Simulation summary

monoclinic CsSbSn in C2/m, (110) face, 8.4-Å-thick slab | vdW-DF3-opt1 | E_vac − E_CBM: 3.3 eV
rhombohedral ordered Ga0.8Al0.2P in R3m, (11-20) face, 7.7-Å-thick slab | AM05 | E_vac − E_CBM: 4.1 eV
Cd5SSeTe3 in Cm, (010) surface, 4.4 Å film | HSE | E_vac − E_CBM: 3.3 eV
tetragonal Cd4S4TeZn in I-4m2, (100) face, 6.2-Å-thick slab | LDA | E_vac − E_CBM: 4.3 eV
monoclinic FO3PSn in P21/c, isolated sheet, thickness 1 layer | vdW-DF-cx | E_vac − E_CBM: 3.1 eV
hexagonal ordered In0.5Ga0.5S in P63mc, isolated sheet, thickness 1 layer | r2SCAN+D4 (remark: doubtful) | E_vac − E_CBM: 4.4 eV
LiCl2 in P-1, (100) surface, 7.0 Å film | HSE | E_vac − E_CBM: 3.8 eV
Rb2AgTaS4 in Fddd, (010) surface, 6.8 Å film | HSE | E_vac − E_CBM: 2.1 eV
hexagonal Hf2N2Se in P63/mmc, (11-20) face, 3.6-Å-thick slab | MS-PBEl | E_vac − E_CBM: 4.1 eV
CdInPSe, (11-20) thin film, slab thickness of about 8 Å, surface indexed in the ordered cell | GGA-PBEsol | E_vac − E_CBM: 4.2 eV
LiC2HO2 in P-1, (110) surface, 8.9 Å film | HISS | E_vac − E_CBM: 3.0 eV
orthorhombic AuRbSe in Cmcm, (100) face, 10.1-Å-thick slab | GGA-PBEsol | E_vac − E_CBM: 2.5 eV
wurtzite MnTe in P63mc, (11-20) face, 6.6-Å-thick slab | r²SCAN (remark: not the ground state) | E_vac − E_CBM: 4.2 eV
monoclinic Br2CaH2O2Pb in Cm, (010) face, 5.8-Å-thick slab | LDA | E_vac − E_CBM: 3.7 eV
tetragonal GaKPo2 in I4/mcm, (101) face, 11.0-Å-thick slab | WC | E_vac − E_CBM: 3.3 eV
orthorhombic S3SeSnTi in Imm2, (110) face, 10.1-Å-thick slab | r2SCAN+SOC | E_vac − E_CBM: 5.1 eV